Crystal	Case	Method	Remark	Result
reaction Rh(EtCp)(chd)* → Rh(EtCp)* + chd* on Rh(211) precovered with 7.9 O per nm²	1.78 nm² cell, chd: 1,3-cyclohexadiene	RPBE//rev-vdW-DF2	the layer rearranges into a higher form than its reference, and a lower one may exist; an adsorbate's ring lies on the surface, and has nearly left its metal; the reactant is unbound in this method, so this means little	activation barrier from the adsorbed reactant 0.07 eV
NO* -> N* + O* on HfN(100) terminated by both Hf and N	-	r2SCAN+rVV10//rev-vdW-DF2	the same calculation in rev-vdW-DF2 missed its lab check; the path may rise further; only an estimate, as no saddle converged	activation barrier from the adsorbed reactant 0.23 eV
reaction Ru(C2H5)Cp(CO)2* → Ru(CH3CH)Cp(CO)2* + H* on CO-precovered Ru(10-15) (8.9 nm⁻²)	supercell area of 1.69 nm²	r2SCAN+rVV10//rev-vdW-DF2	the same calculation in rev-vdW-DF2 missed its lab check on clean surfaces' barriers; the top lies below the separated reactants or products	activation barrier from the adsorbed reactant -0.01 eV
dissociation of adsorbed CH3CH2OH into adsorbed CH3CH2O and H on C6H6-precovered Mo(110) (1.7 C6H6 per nm²)	supercell area of 1.75 nm²	RPBE//rev-vdW-DF2	the reactant is unbound in this method, so this means little	activation barrier from the adsorbed reactant 0.17 eV
the reaction Al(CH3CH(CH2)CH3)(Cp)* → Al(CH3CH(CH2)CH3)* + (Cp)* on Al/Cu-terminated η2-CuAl(001) (axes b < c < a)	-	RPBE//rev-vdW-DF2	-	activation barrier from the adsorbed reactant 0.18 eV
CH3NH* dissociation into CH3* + NH* on the silicon-terminated (210) surface of HfSi (b < c < a setting)	-	optB88-vdW//rev-vdW-DF2	the same calculation in rev-vdW-DF2 missed its lab check	activation barrier from the adsorbed reactant 1.29 eV
decomposition of surface-bound N2O to surface-bound N2 and O on Ir(111) already carrying 9.7 O adatoms per nm²	supercell area of 1.03 nm²	r2SCAN+rVV10//rev-vdW-DF2	the same calculation in rev-vdW-DF2 missed its lab check on clean surfaces' barriers; the layer rearranges into a higher form than its reference, and a lower one may exist; the search may have missed a lower arrangement of the layer	activation barrier from the adsorbed reactant 0.65 eV; reverse activation barrier from the separately adsorbed products 1.90 eV; energy of the transition state relative to the gas-phase reactant 0.35 eV
decomposition of adsorbed cyclo[CH(SiI)CHCHCHCH] to surface-bound cyclopentadienyl and SiI on the silicon-terminated (021) face of C49-TiSi2 (lattice constants a < c < b)	-	r2SCAN+rVV10//rev-vdW-DF2	the same calculation in rev-vdW-DF2 missed its lab check	activation barrier from the adsorbed reactant 0.77 eV